At the DFT (LDA) level, violarite (FeNi₂S₄) shows a mean density of states in a window of roughly ±0.4 eV centred on E_F of 0.517 states/eV per atom. According to DFT (r2SCAN), β-tin germanium [I4₁/amd, #141] has a mean density of states in a window of roughly ±0.4 eV centred on E_F of 0.365 states/eV per atom and a ΔE vs. the cubic diamond phase of 364.1 meV atom⁻¹. According to rev-vdW-DF2, Mo₃VSe₄Te₄ [Cm, #8] (-0.5% uniaxial strain along [100]) has a mean density of states in a window of roughly ±0.4 eV centred on E_F of 0.445 states/eV per atom, a strain energy per atom of 0.062 meV atom⁻¹ and an axial stress under uniaxial loading (tensile positive) of -0.196 GPa. At the DFT (PBE) level, 4Hb-tantalum(IV) selenide shows a mean density of states in a window of roughly ±0.4 eV centred on E_F of 0.531 states/eV per atom. According to vdW-DF-cx, ordered Hf₀.₅Zr₀.₅N [P3m1, #156] has a mean density of states in a window of roughly ±0.4 eV centred on E_F of 0.319 states/eV per atom. At the DFT (PBEsol) level, Pt₂CoCu₉ [P4/mmm, #123] shows a mean density of states in a window of roughly ±0.4 eV centred on E_F of 0.633 states/eV per atom, a DOS spin polarization near E_F of -40.97 % and a largest atomic spin magnetic moment of 1.445 μB. According to DFT (LDA), HfMn₂ [P6₃/mmc, #194] (+2% biaxial strain in the (11-20) plane, other dimensions held) has a mean density of states in a window of roughly ±0.4 eV centred on E_F of 1.323 states/eV per atom, a strain energy per atom of 15.99 meV atom⁻¹ and a direction-averaged in-plane stress σ_ip (positive for tension) of 9.371 GPa. At the DFT (PBE) level, TiCoSi [Pnma, #62] (on the lattice of VCoSi) (remark: doubtful: the average over energy may be far from the value at the Fermi level itself, and can even change the other way) shows a mean density of states in a window of roughly ±0.4 eV centred on E_F of 0.754 states/eV per atom.